- AlN(10-10) with one NH2 on each surface Al atom and one H on each surface N atom, W atom (in F5W; bonded to 5 F, and to 2 N of the surface) of reacted WF6 (split into F5H2NW (with NH2 from the slab, on N) and F (on Al)), coverage 1.08 per nm²: HSE06 ΔSCF on r2SCAN+rVV10 geometries (remark: not checked against measurements; other products may be lower; less sure, as electrons probably drifted into a level that the hole pulls down; less sure for a transition metal in a compound) W 4f7/2 core-level shift with respect to W bound to 6 F atoms in gaseous WF6 -5.03 eV
- pristine Ta(110), W atom (in Cl3W; bonded to 3 Cl, and to 4 Ta of the surface) of the adsorbed product of the step WCl4* → WCl3* + Cl* (earlier: WCl5 dissociates at its bond to Cl), coverage 0.81 per nm²: r2SCAN ΔSCF on r2SCAN+rVV10 geometries (remark: not checked against measurements; the product may have lower forms; less sure for a transition metal in a compound) W 4f7/2 BE shift from W with 6 bonded F neighbors in WF6 vapor (WF of the adsorbate-free surface added) -10.19 eV, W 4f7/2 binding-energy shift excluding final-state relaxation, with the pre-adsorption surface work function added (reference: W bonded to 6 F in gas-phase WF6) -5.83 eV, final-state (FS) term of the W 4f7/2 CLS (ref. W bound to 6 F in WF6 gas, adsorbate-free surface WF added) -4.36 eV
- α-quartz SiO2(10-10) with 7.6 vicinal OH/nm², W atom (in F5W; bonded to 5 F, and to O of the surface) of the adsorbed product of the step O-H* + WF6 → O-WF5* + HF, coverage 0.76 per nm²: HSE06 ΔSCF on r2SCAN+rVV10 geometries (remark: not checked against measurements; the product may have lower forms; less sure, as electrons probably drifted into a level that the hole pulls down; less sure for a transition metal in a compound) W 4f7/2 core-level shift with respect to W bound to 6 F atoms in gaseous WF6 -1.85 eV
- bare cubic TaN(100), distorted, W atom (bonded to 5 Cl, and to N and 2 Ta of the surface) of intact adsorbed WCl5, coverage 0.65 per nm²: PBEsol ΔSCF on r2SCAN+rVV10 geometries (remark: not checked against measurements; the thin slab distorts; the surface is metastable, as it has a lower form; the slab is probably too thin, so it may be 0.4 eV off; less sure for a transition metal in a compound) W 4f7/2 BE shift from W with 6 bonded F neighbors in WF6 vapor (WF of the adsorbate-free surface added) -9.71 eV